Compound, System, Method, Remark, Result
(101) surface of α-cristobalite SiO2 with 4.9 Q³ silanols per nm², "reaction O-Pd(acac)* + HCOOH → O-Pd(O2CH)* + Hacac (co-reactant's ligand exchange; following O-H* + Pd(acac)2 → O-Pd(acac)* + Hacac; the grafted Pd is bonded to one O and one OH of the surface), lateral cell size 1.63 nm²", transition-state theory on HSE06-D3(BJ)//r²SCAN+rVV10, r2SCAN+rVV10 missed its lab check on barriers; the products lie above the transition state, log10 of the rate constant (s⁻¹) for reaction from the adsorbed state at 300 °C 1.3; log10 of the rate constant (s⁻¹) for reaction from the adsorbed state at 400 °C 3.0
β-Si3N4(0001) with 6.0 × 10¹⁴ NH2/cm² and 6.0 × 10¹⁴ NH/cm², "etch step (*N)2SnF2 + HF(g) + H2O(g) → (*N)SnF3···*NH + H2O(g) (HF adding across the Sn-N back bond, with H2O as the proton's relay; once the site has reacted with 1 HF; Sn in place of the reacting Si atom; the site also has a dative bond to *NH2), 1.50 nm² slab model", transition-state theory on rev-vdW-DF2//r²SCAN+rVV10, r2SCAN+rVV10 missed its lab check on barriers; a proton is already shared or passed in the adsorbed state, log10 of the rate constant in s⁻¹ for reaction from the adsorbed state at 25 °C 0.2; log10 of the rate constant in s⁻¹ for reaction from the adsorbed state at 250 °C 5.0; log10 of the rate constant in s⁻¹ for reaction from the adsorbed state at 600 °C 7.5